First-principles data

ordered AlSb0.5As0.5 [P-6m2], 1/1 SL by HSE06 => average volume per atom 20.5 A^3/atom
TiNbPd4Al2 [P-6m2], 1/1 SL by PBEsol => average volume per atom 15.7 A^3/atom
Sc4BC [Imma], 1/1 SL by r2SCAN => average volume per atom 19.0 A^3/atom
KNaNbCl2Br4 [C2/m], 2/2 SL by SevenNet-0 (machine-learned potential) => average volume per atom 32.5 A^3/atom